Relaxed structures from a DFT study of the gas-phase protolysis Ru(Me-amd)2(CO)2 + CH3OH → Ru(Me-amd)(CH3O)(CO)2 + HMe-amd; HMe-amd: N,N'-dimethylacetamidine, Me-amd: N,N'-dimethylacetamidinate

They can include metastable forms and fragments. Learned potentials proposed many of the starting structures.

A free molecule (7 C, 12 H, 2 N, 3 O and 1 Ru atoms, singlet), relaxed in ωB97X-D3(BJ):
25
pbc="F F F"
Ru 1.097 0.106 0.059
C -1.298 -1.241 -1.814
H -0.454 -1.813 -2.225
H -2.047 -1.965 -1.449
H -1.749 -0.658 -2.638
N -0.788 -0.396 -0.762
C -1.499 0.254 0.152
C -2.992 0.198 0.305
H -3.462 -0.249 -0.58
H -3.262 -0.406 1.186
H -3.403 1.207 0.451
N -0.678 0.943 0.939
C -1.052 1.594 2.167
H -0.387 2.452 2.349
H -2.086 1.979 2.133
H -0.972 0.92 3.041
C 3.31 -1.727 -0.845
H 3.435 -2.778 -1.162
H 3.817 -1.608 0.134
H 3.84 -1.089 -1.579
O 1.943 -1.417 -0.793
C 2.494 0.563 1.237
O 3.3 0.87 1.99
C 1.359 1.654 -0.84
O 1.533 2.608 -1.456

The products' complex (11 C, 22 H, 4 N, 3 O and 1 Ru atoms, singlet), relaxed in ωB97X-D3(BJ):
41
pbc="F F F"
Ru 1.091 -0.278 -0.672
C -2.059 0.838 2.523
H -2.657 1.501 1.883
H -2.689 -0.032 2.779
H -1.831 1.389 3.452
N -0.874 0.467 1.783
C 0.137 -0.278 2.242
C 0.079 -0.775 3.668
H 0.728 -0.158 4.31
H 0.426 -1.814 3.739
H -0.939 -0.723 4.07
N 1.146 -0.553 1.456
C 2.279 -1.285 2.008
H 2.11 -2.377 1.984
H 3.17 -1.079 1.401
H 2.518 -0.995 3.043
C -2.005 -1.547 -0.492
H -1.724 -2.066 0.436
H -2.683 -0.719 -0.213
H -2.573 -2.264 -1.111
N -0.809 -1.09 -1.152
C -0.78 -0.522 -2.343
C -1.974 -0.268 -3.218
H -1.734 -0.456 -4.274
H -2.826 -0.896 -2.93
H -2.271 0.789 -3.119
N 0.457 -0.133 -2.639
C 0.742 0.893 -3.611
H 0.181 0.743 -4.549
H 0.501 1.9 -3.221
H 1.814 0.871 -3.859
C 2.743 0.599 -0.715
O 3.759 1.127 -0.781
C 1.891 -1.929 -0.995
O 2.361 -2.948 -1.233
C 0.619 2.655 -0.088
H 1.359 2.992 -0.844
H -0.118 3.475 0.025
H 1.161 2.566 0.879
O -0.023 1.473 -0.461
H -0.701 0.906 0.837

The reactants' complex (11 C, 22 H, 4 N, 3 O and 1 Ru atoms, singlet), relaxed in ωB97X-D3(BJ):
41
pbc="F F F"
Ru 1.413 -0.644 -0.552
C 0.696 2.047 1.273
H 1.722 2.323 1.585
H 0.444 2.645 0.385
H 0.003 2.353 2.076
N 0.579 0.642 0.946
C 0.653 -0.315 1.884
C 0.359 -0.071 3.339
H 1.17 0.529 3.783
H 0.273 -1.005 3.907
H -0.575 0.498 3.449
N 1.057 -1.443 1.347
C 1.169 -2.735 1.97
H 0.62 -3.488 1.381
H 2.225 -3.053 2.009
H 0.769 -2.751 2.996
C -1.742 -1.625 -1.073
H -1.707 -2.026 -0.048
H -2.64 -0.99 -1.148
H -1.861 -2.486 -1.759
N -0.529 -0.892 -1.326
C -0.38 0.067 -2.224
C -1.495 0.602 -3.077
H -2.181 1.184 -2.442
H -1.122 1.245 -3.885
H -2.063 -0.228 -3.521
N 0.879 0.487 -2.216
C 1.4 1.668 -2.849
H 0.829 1.948 -3.75
H 1.398 2.539 -2.167
H 2.442 1.492 -3.158
C 3.148 -0.071 -0.141
O 4.204 0.314 0.088
C 2.043 -2.07 -1.583
O 2.42 -2.962 -2.197
C -2.877 1.059 1.339
H -2.43 1.583 2.206
H -3.909 1.424 1.223
H -2.921 -0.022 1.573
O -2.183 1.319 0.139
H -1.301 0.91 0.219

A free molecule (7 C, 12 H, 2 N, 3 O and 1 Ru atoms, singlet), relaxed in ωB97X-V:
25
pbc="F F F"
Ru 1.062 0.167 0.018
C -1.263 -1.223 -1.84
H -0.41 -1.8 -2.228
H -2.007 -1.942 -1.454
H -1.716 -0.67 -2.684
N -0.766 -0.336 -0.816
C -1.469 0.274 0.128
C -2.954 0.149 0.331
H -3.435 -0.31 -0.543
H -3.168 -0.473 1.216
H -3.404 1.14 0.5
N -0.659 0.992 0.896
C -1.024 1.589 2.156
H -0.375 2.457 2.355
H -2.068 1.949 2.153
H -0.91 0.886 3.004
C 3.23 -1.749 -0.813
H 3.321 -2.817 -1.09
H 3.722 -1.617 0.172
H 3.801 -1.161 -1.558
O 1.877 -1.384 -0.805
C 2.451 0.595 1.225
O 3.247 0.878 1.998
C 1.358 1.724 -0.857
O 1.556 2.68 -1.462
